Computed values

Compound & Symmetry & Case & Functional & Remark & Result \\
\hline
near-interface O vacancy in a-SiO$_{2}$/β-Ga$_{2}$O$_{3}$(-201) & - & 2.9 Å into the β-Ga2O3 from interface 1, at a site bonded to 4 Ga, Fermi level at the VBM of β-Ga2O3, against O2 molecules & HSE06 & one site in one model; not checked against measurements & formation energy (q = +1) 2.11 eV; formation energy (q = 0) 4.63 eV; formation energy (q = -1) 8.87 eV \\
amorphous In-Zn oxide (In:Zn = 5:1) & - & Zn atom (neighbours O at 1.96, 2.03, 2.12 and 2.34 Å; H at 1.72 Å; nearest metal Zn at 2.85 Å; 1.72 Å from the defect) at an O vacancy holding two H (charge 0; as two H on metals; the missing O was bonded to 2 In and 1 Zn; nearest metals Zn at 1.9 Å, In at 2.2 Å, In at 2.4 Å, Zn at 3.2 Å and In at 3.4 Å) & LAK on r²SCAN geometries & such values missed their lab check; a learned potential made the glass; the structure isn't a minimum in HSE06 & C_Q(⁶⁷Zn) -13.3 MHz; quadrupolar asymmetry 0.86 \\
Ca/Zr co-substituted wurtzite AlN with cation-site fractions of 8.33% Ca and 8.33% Zr & - & (0001) thin film, in-plane biaxial strain -2%, one Al$_{40}$Ca$_{4}$Zr$_{4}$N$_{48}$ quasirandom supercell, homogeneous ferroelectric switching along the path through the planar h-BN-like configuration & r²SCAN+rVV10 & - & average anion displacement relative to the cations 1.237 Å; anion effective charge Z$_{eff}$ averaged over its displacement -2.94 e \\
monoclinic HfO2 & P21/c & Lu on Hf's site next to Nb on Hf's site, charge +1, spin 1/2, about C1 symmetry, nucleus: Lu with 7 O at 2.15 to 2.33 Å, part of the defect, 2.33 Å from the atom with the most spin & HSE06 & - & N↑ − N↓ in the atom's Voronoi cell -0.003 electrons; atomic s spin population ρ$_{s}$ (PAW sphere) -0.001 electrons; site-projected net spin of p character (PAW sphere) -0.001 electrons; d-projected spin magnetization within the atom's PAW sphere -0.006 electrons; f-orbital spin population in the atom's PAW sphere 0.002 electrons \\
vacancy-compensated Na-substituted B1-ZnO (dopant cation fraction 4.17%, 2.08% of O sites empty) & - & cell and ions relaxed to zero stress, single Zn$_{46}$Na$_{2}$O$_{47}$ SQS cell & r²SCAN+rVV10 & not checked against measurements & cell parameter a 4.263 Å \\
zinc-blende GaAs & F-43m & B on Ga's site next to Zn on Ga's site, charge -1 & r²SCAN & - & Bader charge of one Ga atom 4.4 Å from the defect center 0.66 e; 2-atom average of the Ga net atomic charge (Bader) at 4.5 Å from the defect center 0.66 e; 2-atom average of the Ga net atomic charge (Bader) at 5.2 Å from the defect center 0.66 e; 2-atom average of the Ga net atomic charge (Bader) at 5.3 Å from the defect center 0.66 e \\
solid In2(C4H7O3)2(Me)4 (C4H7O3 has SMILES COC(=O)C(C)[O-]) & - & molecular crystal, space group P1, 1 formula unit per primitive cell & r²SCAN+rVV10//rev-vdW-DF2 & the same calculation in rev-vdW-DF2 missed its lab check on differences between like compounds; melting and decomposition are ignored; a very soft mode may overstate the entropy and pressure & log₁₀(P$_{sat}$/Pa) at 25 °C -2.3; log₁₀(P$_{sat}$/Pa) at 75 °C 0.9; log₁₀(P$_{sat}$/Pa) at 125 °C 3.3; T$_{sub}$ at a vapor pressure of 1 Torr 372 K \\
zero-bias junction of w-ZnO(0001) with C-terminated TiC(111) on both sides & - & 8-cation-layer monodomain film, abrupt interfaces, NaCl-type TiC strained to match & r²SCAN+rVV10 & not checked against measurements; the electrode is strained by up to 5.7%; an electrode reconstructed; sensitive to the k-mesh; a band edge is near the Fermi level in r2SCAN+rVV10, so carriers may spill into the film & electric displacement field at the center of the film 89.5 μC cm⁻² \\